DFT results

When hexagonal MoSe3 (molybdenum triselenide) (P6_322) is calculated with LDA (remark: doubtful: the cell's symmetry or starting geometry may have kept it from a lower structure), the N(E) within ~0.2 eV of E_F is 0.780 states/eV per atom. When TaNbC2 (P-6m2) (at 20 GPa) is calculated with HSE06, the N(E) within ~0.2 eV of E_F is 0.265 states/eV per atom and the Fermi-surface average of v_F is 7.207 10⁵ m/s.